GGA-PBEsol run on Mg2AgGaSe4(100) slab (I-42m, No. 121), film 11.9 angstroms in thickness finished: theoretical minimum direct energy gap = 1.192 eV
PET-OMat-S (machine-learned potential) run on ordered Cd0.2Zn0.8S0.4Te0.6 (Cm, No. 8) finished: arithmetic mean of the Voigt and Reuss shear moduli = 23.20 GPa, VRH Young's modulus = 59.86 GPa, Hill-averaged Poisson ratio = 0.290, longitudinal wave velocity of the polycrystalline aggregate = 3.920 km/s, aggregate shear-wave velocity VS = 2.131 km/s, elastic Debye temperature θD = 236.9 K
TM run on Y2Pt9Sb (P4/mmm, No. 123), Ti substituting for Y, 1-in-4 replacement finished: DOS within ~0.4 eV of EF = 0.467 states/eV per atom
GGA-PBEsol run on MgHg2Zn3Te6 (P3m1, No. 156), In substituting for Hg (site 2 of 2), 1-in-8 replacement (remark: doubtful) finished: ΔE_sub = 0.27 eV
HSE run on HfNiGe(010) slab (Pnma, No. 62), film 9.6 angstroms in thickness (remark: doubtful: it includes the strain energy of another functional's geometry) finished: γ_surf = 2.35 J/m²
GGA-PBEsol run on Ti2Cr2AlC3 MAX phase finished: elastic stiffness coefficient c13 = 102.0 GPa, elastic stiffness coefficient c33 = 326.8 GPa, elastic stiffness coefficient c44 = 141.2 GPa, highest spin moment of any atom = 0.791 Bohr magnetons, Hill-averaged Poisson ratio = 0.190
r²SCAN run on Mn3N (P-6m2), (11-20) surface, 7.7 Å film (remark: doubtful) finished: total magnetic moment per atom = 0.57 μB/atom
PET-OMAD-S+D3(BJ) (machine-learned potential) run on BeZn2Te3 (P3m1, No. 156) finished: bulk modulus B0 = 57 GPa
GGA-PBEsol run on CuZrP2 (P4/nmm, No. 129), Co substituting for Cu, 1-in-8 replacement finished: ΔE_sub = -0.73 eV
WC run on In2Ga3AlAs6 (P2, No. 3), neutral As vacancy (next to 2 Ga and 2 In), supercell size: 24 atoms, reference: pure elements (remark: doubtful: it includes the strain energy of another functional's geometry) finished: defect formation enthalpy ΔHf = 2.48 eV
MACE-MPA-0 (machine-learned potential) run on Hf2Nb2TiC5 (R3m, No. 160), Zr substituting for Ti, 1-in-4 replacement finished: ΔE_sub = -0.04 eV
HSEsol run on Sr2Au5Al5 (Pmmm, No. 47), Ag substituting for Au (next to 6 Al), 1-in-10 replacement finished: DOS within ~0.4 eV of EF = 0.309 states/eV per atom